At the hybrid DFT (HSE06) level, Mn$_{4}$Cr$_{3}$ in I4/mmm shows a calculated band gap E$_{g}$ of 0.0 eV.